First-principles data

Task: estimate the PBEsol result for a neutral In-site vacancy (VIn) (site 2 of 7) in ordered In0.875Ga0.125P0.125As0.875 (#1) (32-atom cell, μ_i = μ_i(pure element)) (remark: doubtful).
Answer: defect formation energy 2.98 eV

Task: estimate the PBEsol result for a neutral Ba-site vacancy (VBa) (site 1 of 2) in Ba3Y2MoO9 (#164) (30-atom cell, μ_i = μ_i(pure element)).
Answer: defect formation energy 8.56 eV

Task: estimate the SOGGA11 result for neutral Rh on the In site (RhIn) in SrRhZnIn (#160) (32-atom cell, μ_i = μ_i(pure element)) (remark: doubtful: it includes the strain energy of another functional's geometry).
Answer: defect formation energy 0.38 eV

Q: What does r²SCAN+SOC give for a neutral Si-site vacancy (VSi) in HfTa3Si2 (#42) (36-atom cell, μ_i = μ_i(pure element)) (remark: doubtful: it includes the strain energy of another functional's geometry)?
A: The defect formation energy is 3.80 eV.

Task: estimate the PBEsol result for neutral Al on the Au site (AlAu) (site 2 of 3) in Ba4Au3Al (#25) (32-atom cell, μ_i = μ_i(pure element)).
Answer: defect formation energy 1.15 eV

Task: estimate the r²SCAN+SOC result for neutral Ta on the Zr site (TaZr) (6-fold site) in Zr5TaSb2 (#15) (32-atom cell, μ_i = μ_i(pure element)) (remark: doubtful: it includes the strain energy of another functional's geometry).
Answer: defect formation energy 1.03 eV

Task: estimate the PET-OMat-S (machine-learned potential) result for a neutral Te vacancy in PtTe2 (Pa-3) (24-atom cell, Pt-rich).
Answer: defect formation energy 0.47 eV

Task: estimate the r2SCAN result for neutral Sn on the S site (SnS) in PbSnSSe (#10) (32-atom cell, μ_i = μ_i(pure element)) (remark: doubtful).
Answer: defect formation energy 2.09 eV

Task: estimate the MS-B86bl result for neutral Mo on the Se site (MoSe) (site 4 of 6) in NbMo3Se6Te2 (#156) (36-atom cell, μ_i = μ_i(pure element)) (remark: doubtful: it includes the strain energy of another functional's geometry).
Answer: defect formation energy 3.57 eV

Q: What does r2SCAN give for neutral Ca on the Al site (CaAl) (site 3 of 3) in Ca2Pt3PdAl4 (#115) (30-atom cell, μ_i = μ_i(pure element))?
A: The defect formation energy is 1.66 eV.

Task: estimate the PBEsol result for a neutral Rb-site vacancy (VRb) in RbK2I3 (#164) (24-atom cell, μ_i = μ_i(pure element)).
Answer: defect formation energy 4.31 eV

Task: estimate the r²SCAN+D4 result for neutral Al on the As site (AlAs) in Al3AsSb2 (#186) (48-atom cell, μ_i = μ_i(pure element)) (remark: doubtful: it includes the strain energy of another functional's geometry).
Answer: defect formation energy 3.36 eV

Q: What does HSE06 give for a neutral C-site vacancy (v_C) (next to 2 Al, 1 Ti and 3 V) in TiAlV2C4 (#2) (32-atom cell, μ_i = μ_i(pure element)) (remark: doubtful: it includes the strain energy of another functional's geometry)?
A: The defect formation energy is -0.60 eV.

Task: estimate the PET-OMat-S+D3(BJ) (machine-learned potential) result for neutral Al on the P site (AlP) in ordered AlP0.25As0.75 (#121) (64-atom cell, μ_i = μ_i(pure element)).
Answer: defect formation energy 4.12 eV

Task: estimate the r2SCAN result for a neutral O interstitial (O_i) in NaTi2Cl6 (#162) (27-atom cell, μ_i = μ_i(pure element)) (remark: doubtful).
Answer: defect formation energy -2.80 eV

Q: What does HSE06 give for a neutral Ti vacancy (site 2 of 2) in Ti4Ta3NbC8 (P-1) (32-atom cell, from the pure elements) (remark: doubtful: it includes the strain energy of another functional's geometry)?
A: The defect formation energy is 7.17 eV.